The W_{In}–F_{i} pair in monoclinic IGZO (space group No. 10) (cation-ordered structure, In site coordinated by 6 O, average distance 2.19 Å, total magnetic moment 0 μB for q = +2 and 1 μB for q = +1, metastable configuration for q = +1) was studied in HSE06 + one-dimensional multiphonon theory (remark: such values missed their lab check badly, and real capture can be far faster), where its hole capture coefficient Cp at 300 K by direct multiphonon capture, initial charge state +1 equals 9.5e-18 cm³/s.

a vacant O site near the interface of SiO2 on 4H-SiC (0001) and (000-1) (3.5 Å into the amorphous SiO2 from interface 1, the Si face, (0001), of 4H-SiC against SiO2, total charge 0, reaction: Si-Si + NH3 → Si-NH2 + H-Si) was studied in RPBE (remark: one path at one site in one model; the bonds that change differ from those named; more than one step, with one saddle converged; not checked against measurements), where its ETS − E(site⁰) − E(NH3, gas) equals 4.00 eV.

A C atom (bonded to 3 H and C; 3.3 Å above the adsorbate-free surface's top heavy atom; one of 5 alike) of intact adsorbed SiH2(NHtBu)2 on bare β-Si3N4(0001) (coverage 0.67 per nm²) was studied in PBEsol ΔSCF on r²SCAN+rVV10 geometries (remark: not checked against measurements; the surface is metastable, as it has a lower form; partly dissociated, with a bond stretched by over 18%; at best metastable, as a reacted form is lower), where its core-level C 1s binding-energy shift (relative to C bonded to 3 H and C in gaseous SiH2(NHtBu)2) equals 0.36 eV.

Within r2SCAN meta-GGA, an O atom (bonded to 1 Ga and 2 Zn; 2.50 Å from the defect) at an O vacancy (charge 0; the missing O was bonded to 2 Ga and 1 Zn; nearest metals Zn at 1.5 Å, Ga at 1.9 Å, Ga at 2.4 Å, Ga at 2.9 Å and Zn at 3.2 Å) in amorphous GaZnO_x (Ga/Zn = 1/2) (remark: not checked against measurements; a learned potential made the glass; includes a lasting rearrangement of the glass; with the core hole its sign may differ) is found to have an initial-state O 1s core-level binding energy shift relative to the O average in the defect-free film of -0.35 eV and an initial-state contribution to the O 1s binding energy shift, referenced to the same atom with no defect present of -0.06 eV.

Within DFT (PBEsol), N at a vacancy of Cu near Cu on Al's site in trigonal Al3Cu2 (space group No. 164) (one Al(2d) atom replaced) (remark: not checked against measurements) is found to have a formation energy relative to that of interstitial N next to a vacancy of Al, vacancy on the 2d Al site, in a hole beside the vacant site of -1.32 eV.

Within HISS, an N dangling bond (backed by three Ga) with added F near the interface of Al2O3 on GaN(0001) (1.2 Å into the GaN from interface 2, the N face, (000-1), of GaN against Al2O3) (remark: one site in one model; the site was built around H, so may be tight; a lower structure may be missing; the passivant doesn't stay bonded at the defect; the defect moves or rebonds away from this site; its depth differs with its charge; not checked against measurements) is found to have an energy gain on capture of a free F atom (positive if bound) without change of the charge state -1 of 3.23 eV, a fluorine binding energy referenced to the isolated atom (Fermi energy at the center of the GaN bandgap, positive if favorable) of 3.23 eV and a binding energy relative to an isolated F atom with the Fermi level at the conduction band minimum of GaN (positive = bound) of 5.14 eV.

Within r²SCAN ΔSCF on r²SCAN+rVV10 geometries, an O atom (bonded to C; one of 3 alike) of intact adsorbed Co(CO)3(NO) on bare Rh(111) (coverage 1.01 per nm²) (remark: its lab check passed, but had no case like this; at best metastable, as a reacted form is lower) is found to have a BE(O 1s) relative to the Fermi edge with single-line experimental calibration of 531.28 eV.

Within r2SCAN meta-GGA, the C_{Al}–V_{Al} pair in sapphire (alumina) (charge +2, C1 but nearly C3 symmetry, local vibrational mode: the 3rd highest of 3, mostly of atoms other than the defect's C) (remark: its lab check passed, but had no case like this; the ground state's spin is unsure; a nearby empty level may soften the modes too much) is found to have a mode frequency (harmonic) of 1092 cm⁻¹.

Within r²SCAN+rVV10, Co_3 on low-temperature (α) cristobalite SiO2(101), 4.9 Cl·nm⁻² (most favorable stacked or standing-up configuration) (remark: may include a change of the surface itself) is found to have a r_min(Co-Co) within the cluster of 2.25 angstrom, a distance to the nearest surface O atom of 1.98 angstrom, a qB(cluster) of 0.50 e, a ms of the cluster (Hirshfeld, net) of 5.2 μB and an adhesion energy of the cluster to the support, without cluster relaxation energy (positive = attractive) of 1.00 eV.

Within r²SCAN molecular dynamics, one impact of a neutral 50 eV Ar atom on half-monolayer O on Mo(110), (2×1) structure with O in threefold-coordinated hollow sites (θ = 0°, impact point 0.1 Å from the topmost atom, O, trajectory 0.10 Å from O sitting 1.1 Å above the top and 1.65 Å from top-level Mo, T = 0 K, depth measured downward from the host's top atom, negative above it) (remark: one trajectory, not a mean) is found to have a projectile depth after 0.8 fs of -4.44 angstrom, a projectile depth after 5 fs of -3.79 angstrom, a projectile depth after 9.2 fs of -3.14 angstrom, a projectile depth after 13.6 fs of -2.49 angstrom, a projectile depth after 17.7 fs of -1.99 angstrom and a projectile depth after 20 fs of -1.77 angstrom.

Within r²SCAN on HSE06 geometries, the Cl_{O}–Li_{Ga} pair in monoclinic gallium oxide (charge 0, spin 1/2, on the Ga site with 4 O at a mean 1.84 Å and the O site with 3 Ga at a mean 1.91 Å, about C1 symmetry, nucleus: O with 1 Li at 1.88 Å and 2 Ga at 1.89 to 2.00 Å, with the most spin) (remark: in a test radical the isotropic part was over 25% off the all-electron value) is found to have an a_iso(¹⁷O) of -99.8 MHz and an anisotropic part b of the ¹⁷O hyperfine interaction (A∥ = a_iso + 2b) of -112 MHz.

Y on Zr's site next to interstitial H in monoclinic ZrO2 (space group P21/c) (charge -1, spin 1/2, about C1 symmetry, nucleus: Zr with 7 O at 2.03 to 2.29 Å, 3.32 Å from the atom with the most spin) was studied in PBEsol on HSE06 geometries (remark: hardly checked against measurements for such a metal; this charge is never the stable one; much of the isotropic part may be the PAW potential's error; the isotropic part is numerically unsure by about 3 MHz; the orbital term is left out, and may be large; the isotropic part lacks core polarization), where its ⁹¹Zr isotropic hyperfine coupling constant equals 6.84 MHz.

As on Ge's site at the perfect screw dislocation in Ge (space group Fd-3m) (Burgers vector 1/2⟨110⟩, line along ⟨110⟩, core structure: glide set, reconstructed with a double period, one defect per 16.1 Å of line) was studied in r2SCAN meta-GGA (remark: this method missed its lab check in Si; the clean core has a lower form, which was corrected for), where its binding energy to the dislocation (positive = attractive) at a Fermi level 0.05 eV above the VBM equals 0.14 eV and its binding energy to the dislocation (positive = attractive) at a Fermi level 0.15 eV above the VBM equals 0.22 eV.

N on O's site next to Sc on Hf's site in HfZrO4 (space group Pc) (polar orthorhombic phase, Hf and Zr in alternate (001) planes, charge +2, on the O site with 2 Hf at 2.04 to 2.13 Å and 1 Zr at 2.17 Å, atom: O with 1 N at 1.47 Å, 1 Sc at 2.12 Å, 1 Zr at 2.31 Å and 1 Hf at 2.64 Å, 1.5 Å from the defect) was studied in HSE06 ΔSCF on r²SCAN geometries (remark: such values missed their lab check), where its oxygen 1s core-electron binding energy minus its value at the same site in the defect-free lattice equals 2.28 eV and its O 1s binding energy minus its site-averaged value in the defect-free lattice equals 2.04 eV.

the aqueous cleavage of the Si-Si bond of SiH2(NH2)-SiH3 (a cluster model of silicon-rich nitride) by water (in neat water with 3 additional explicit waters, associative route) was studied in ωB97M-V/C-PCM//B3LYP-D4 (remark: this method missed its lab check), where its activation free energy at 25 °C (largest rise from the reactants or any earlier minimum) equals 77.1 kJ/mol and its log10(k_Eyring/s⁻¹) per bond at 25 °C in pure water equals -0.7.

A Pd_{i} center in cubic ordered Mg0.25Zn0.75Se (space group No. 215) (ordered phase of the alloy) was studied in HSE06 hybrid DFT (remark: a lower state may be missing; less sure for a partly filled d or f shell; a charge may not be stable; the host's gap may be too narrow; this method missed its lab check), where its transition level ε(2+/1+) measured from the VBM equals 0.05 eV and its transition level ε(2+/1+) measured down from the CBM equals 2.59 eV.

Within r2SCAN meta-GGA, an O atom (bonded to 1 In and 3 Zn; 3.74 Å from the defect) at an O vacancy (charge 0; the missing O was bonded to 1 In, 1 Ga and 1 Zn; nearest metals Ga at 1.7 Å, Zn at 1.9 Å, In at 2.4 Å, Zn at 3.0 Å and Zn at 3.5 Å) in amorphous 4:2:3 indium-gallium-zinc oxide (remark: such values missed their lab check; a learned potential made the glass; the sign means little, as η is near 1) is found to have an electric quadrupole coupling constant C_Q of the O-17 nucleus of -2.07 MHz and an electric-field-gradient (EFG) asymmetry η of 0.93.

A Tc_{Al} center in wurtzite aluminum nitride (space group No. 186) (charge +2, spin 1, about C3v symmetry, nucleus: Al with 4 N at 1.86 to 1.97 Å, 3.07 Å from the atom with the most spin, mean of 3 alike) was studied in PBEsol on HSE06 geometries (remark: the isotropic part lacks core polarization), where its ²⁷Al Fermi contact coupling A_iso equals 14.0 MHz and its ²⁷Al dipolar hyperfine coupling b (A∥ = a_iso + 2b) equals 1.59 MHz.

Within r²SCAN+rVV10, 8-formula-unit perovskite SrHfO3 supercell with 1 La_Sr and 1 K_Sr (most stable configuration found, stress-free, Pm symmetry, pseudocubic setting (a ≤ b ≤ c)) (remark: not checked against measurements; includes local shifts around the defects) is found to have an average a-axis polar displacement of hafnium atoms of 0.000 angstrom, a polar displacement parallel to b averaged over hafnium sites of 0.006 angstrom, a mean Hf polar displacement along the c axis of 0.013 angstrom and a polarization estimated from nominal ionic charges of 3.5 μC/cm².

Within HSE06-D3(BJ)//r²SCAN+rVV10, the reaction Sc(THF)2* + 3 F* → Sc vacancy + ScF3(THF)2(g) at a top Sc atom (originally bonded to 5 F) on ScF3(100) at its fivefold site (1.62 nm² cell) (remark: not checked against measurements; a state may be metastable; includes a rearrangement of the surface; the vacancy's form may be peculiar to r2SCAN+rVV10) is found to have a desorption energy of the volatile etch product of 5.03 eV.

cubic ruthenium (space group No. 225) (tensile loading in the [221] direction, uniaxial stress state) was studied in r2SCAN meta-GGA (remark: past the first instability in r2SCAN), where its σ_true (tension, ε = 5%) equals 23.3 GPa, its σ_true (tension, ε = 7.5%) equals 31.7 GPa, its σ_true (tension, ε = 10%) equals 38.2 GPa, its σ_true (tension, ε = 12.5%) equals 42.3 GPa, its σ_true (tension, ε = 15%) equals 43.4 GPa and its σ_true (tension, ε = 16.2%) equals 42.8 GPa.

Within HSE06 on r²SCAN geometries, diamond (space group Fd-3m) doped with 1.56 at.% substitutional thallium on carbon sites (2.8×10²¹ atoms/cm³) (non-SOC calculation, ordered array of neutral impurities, host at its undoped r2SCAN lattice constants) (remark: not checked against measurements) is found to have an unfolded valence-band group velocity relative to the undoped host at the one-hole-per-dopant Fermi level of 0.79, an unfolded VB spectral weight retention at the one-hole-per-dopant level of 62 %, a Tl character of the VB at the one-hole-per-dopant Fermi level of 2.7 % and a pristine-crystal projected weight of the VB on the substituted atom at the level one hole per dopant would reach of 1.6 %.

The reaction Ge-S + HBr → Ge-Br + H-S of one molecule with one Ge-S bond in amorphous GeS2 (at one 2.21 Å bond picked for a low transition state, with the attacked Ge bonded to 4 S, and the leaving S to 2 Ge at an angle of 99° to the bond) was studied in r²SCAN+rVV10 (remark: this method missed its lab check on reaction energies; a learned potential made the glass; the attacked bond doesn't fully break), where its G(products) − G(reactants) at 25 °C with each gas at 1 bar equals 0.29 eV, its G(products) − G(reactants) at 400 °C with each gas at 1 bar equals 0.82 eV and its G(products) − G(reactants) at 900 °C with each gas at 1 bar equals 1.49 eV.

An O atom (bonded to 2 Ga and 1 Zn at 1.87 to 1.96 Å) in amorphous Ga-Zn oxide (Ga:Zn = 1:1) (defect-free, quenched sample 7) was studied in r2SCAN meta-GGA (remark: such values missed their lab check; a learned potential made the glass), where its electric quadrupole coupling constant C_Q of the O-17 nucleus equals 6.41 MHz and its electric-field-gradient (EFG) asymmetry η equals 0.28.

Within DD-PBE0 on r²SCAN geometries, an excess Co atom in non-crystalline Si4O5N2 (averaged over the lowest-energy site in each cell) (remark: not checked against measurements; a learned potential made the glass; charge or spin leaves the guest in some cells; an electronic state is unsure; inside a band) is found to have a transition level ε(3+/2+) measured from the VBM of -0.34 eV.

Within rev-vdW-DF2, the reaction NiCp(NO)* + H* → Ni(NO)* + CpH* on Ni-terminated δ-Ni2Si(100) (axes b < a < c) precovered with 7.6 H per nm² (supercell area of 1.05 nm²) (remark: the surface itself rearranges; the layer rearranges into a higher form than its reference, and a lower one may exist; the barrier may be too low, as DFT didn't follow the whole path; DFT didn't follow the whole path) is found to have a Ni–C distance in the transition state, breaking bond of 2.02 angstrom, a C-H bond length in the transition state (forming bond) of 1.50 angstrom, a magnitude of the TS imaginary frequency with the slab atoms held fixed of 849 cm⁻¹, a transition-state net Bader charge of the adsorbate of -0.47 e and a zero-point energy contribution to the forward activation barrier of -0.05 eV.

Within HSE06 on r²SCAN+rVV10 geometries, Hf0.5Zr0.5O2:Sc,F (antipolar Pbca, Sc = 3.12% of cations, F = 1.56% of anions) (fully relaxed, single Zr16Hf15ScO63F SQS) (remark: not checked against measurements) is found to have a total energy relative to the ferroelectric orthorhombic phase (Pca21) of -9.2 meV per formula unit.

Within DD-r²SCAN, interstitial Si in diamond cubic Si (space group Fd-3m) (net spin 0 μB at charge 0 and 1 μB at charge -1) (remark: such values missed their lab check) is found to have a free-to-bound emission linewidth at 0 K (hole capture in charge state -1) of 0.09 eV.

Within RPBE//rev-vdW-DF2, the reaction SiH2I2* → SiHI2* + H* on Si-terminated CoSi2(111) precovered with 2.7 Me-amd per nm² (1.49 nm² cell, Me-amd: N,N'-dimethylacetamidinate) (remark: the layer rearranges into a lower form than its reference; the layer rearranges into a higher form than its reference, and a lower one may exist; the layer has a lower arrangement that the search missed; the barrier may be too low, as DFT didn't follow the whole path) is found to have a reverse activation energy relative to the separately adsorbed products of 1.09 eV.

An isolated 0.92 nm thick (100) slab of cubic trimolybdenum silicide (space group No. 223) (7-layer slab, Mo/Si-terminated on both sides) was studied in PBEsol on rescaled r²SCAN geometries (remark: not checked against measurements), where its E − E_bulk per atom (0 K, μ of excess atoms set to that of diamond-cubic Si) equals 0.502 eV/atom and its nominal-area surface energy γ (0 K, excess atoms at the chemical potential of bulk Si in the diamond structure) equals 2.56 J m⁻².

Within B3LYP-D4/C-PCM with no outer waters, [CrO3(C2H4O2)](aq) (tetrahedral, singlet, ligand bound by 1 carboxyl O, protonated at carboxyl O; ligand, in any protonation state: acetate) is found to have a highest harmonic frequency of 3417 cm⁻¹.

the reaction Sc(MeCp)2* → Sc(cyclo[C(CH2)CHCHCHCH])(MeCp)* + H* on Sc/Si-terminated ScSi(010) (axes c < a < b) was studied in harmonic transition-state theory on optB88-vdW//rev-vdW-DF2 (remark: the same calculation in rev-vdW-DF2 missed its lab check on barriers; the barrier may be too low, as DFT didn't follow the whole path), where its 300 °C reverse rate constant per site at unit coverages, log10(k/s⁻¹) equals 2.7.